Computed values

[r²SCAN+rVV10] Sr2PbGe2 (No. 65), neutral Pb vacancy defect, 30-atom supercell, referenced to the pure elements: formation energy = 1.11 eV
[DFT-PBEsol] Zr3IrRhAuZn3 (No. 143), neutral Zn vacancy defect, 27-atom supercell, referenced to the pure elements: formation energy = 1.78 eV
[PBEsol+DMFT] stannite-type Cu2ZnGeS4, Cr on the Cu site, substituted fraction x = 1/10: largest lasting moment of a d shell in the paramagnet = 4.633 μB, largest instantaneous moment of a d shell = 4.675 μB
[HISS] (1 1 0)-oriented La4As2TeS surface (No. 74), 12.2 Å thick film (remark: doubtful: it includes the strain energy of another functional's geometry): surface energy = 0.55 J/m²